First-principles data

HSE06 gives InAuTe2 (100) [P2_1] (6.8 Å thick film) an electron affinity of 4.21 eV. r2SCAN predicts that ZnAu8Hf2 [Immm] has a density of states within about 0.4 eV of the Fermi level of 0.301 states/eV per atom. WC gives MnB3 [C2/m] (remark: doubtful: it includes the strain energy of another functional's geometry) an energy of formation of -0.24 eV/atom. r2SCAN gives LaAg2Sn2 [I4/mmm] a lattice constant a of 4.565 Å and a lattice constant c of 11.85 Å. HSE06 predicts that Sn2GeSe3 [P3m1] has a computed gap between filled and empty levels of 0.166 eV. MACE-MPA-0 (machine-learned potential) predicts that AuPd8Fe2 [C2/m] has a lowest optical phonon at the zone centre (negative if imaginary) of 86.80 cm⁻¹. PBEsol predicts that Ti3Co5Al2 [P4/mmm] has a bulk modulus of 184 GPa. r2SCAN predicts that Ni substituting for W (6-fold site) in W2As3 [C2/m] (1 in 12) has a lattice constant a of 13.21 Å, a lattice constant b of 3.354 Å, a lattice constant c of 9.535 Å, a mean distance from the doped site to its 6 nearest neighbours of 2.504 Å and a change in volume per atom of -0.731 %. r2SCAN predicts that Hf substituting for W in TaWMoP3 [R3] (1 in 4) has a density of states within about 0.4 eV of the Fermi level of 0.407 states/eV per atom. vdW-DF3-opt2 gives a neutral Mg monovacancy in Ca2MgSbBi [Cmc2_1] (30-atom cell, chemical potentials of the pure elements) (remark: doubtful: it includes the strain energy of another functional's geometry) a defect formation energy of 1.95 eV. r2SCAN predicts that a neutral Al monovacancy (12-fold site) in Al2CrHf3C2 [P3m1] (supercell of 32 atoms) has a density of states within about 0.4 eV of the Fermi level of 0.385 states/eV per atom and a largest spin moment on one atom of 2.153 μB. LDA gives a Pb substitutional on Cr in GaCrSe3 [Cc] (site fraction 1/6) (remark: doubtful: it includes the strain energy of another functional's geometry) a substitution energy of 0.85 eV. r2SCAN predicts that a Pb substitutional on Nb in Mo8Nb2Hf [C2/m] (x_Pb = 25%) has a lattice constant a of 16.46 Å, a lattice constant b of 3.204 Å, a lattice constant c of 7.200 Å, a mean distance from the doped site to its 14 nearest neighbours of 3.000 Å and a change in volume per atom of 1.388 %. SOGGA predicts that a (110) film of NiAlP (about 12 Å thick (on the ordered crystal's own axes), with Tl for the outermost Al) has a work function of 4.03 eV. HSE06 predicts that NiIr3 (100) [I4/mmm] (9.4 Å thick film) has a computed band gap of 0.00 eV. MS-PBEl predicts that the (110) surface of Ca2Pd3 [Cmce] (7.0 Å film) has a density of states within about 0.2 eV of the Fermi level of 0.443 states/eV per atom. r2SCAN gives a neutral Ru vacancy in Nb6RuIn [Pm-3] (32-atom cell) a density of states within about 0.4 eV of the Fermi level of 0.865 states/eV per atom. vdW-DF3-opt1 gives BeNaP (100) [P4/nmm] (7.5 Å thick film) a surface energy of 0.71 J/m2. PBEsol gives ZrYP2 (10-10) [R-3m] (5.5 Å thick film) a work function of 3.84 eV. r2SCAN gives the (100) surface of V2Pd [P4/nmm] (4.4 Å film) a work function of 4.05 eV. r2SCAN+D4 predicts that AsSb2P3 [Cm] (remark: doubtful: it includes the strain energy of another functional's geometry) has an energy of mixing from AsP5 and AsSb5 in the Cm structure of 60.30 meV/atom. r2SCAN predicts that a neutral vanadium monovacancy in V2Ba2O5 [P4/mmm] (supercell of 36 atoms) (remark: doubtful) has a largest spin moment on one atom of 1.658 μB. PET-OMat-S (machine-learned potential) gives Rh2V [Pnma] an energy of formation of -0.38 eV/atom. PBEsol+SOC predicts that a film with its surfaces parallel to the (001) planes of MoV (t_film ≈ 12 Å, surface ∥ parent {100}_cubic) has a work function of 4.13 eV.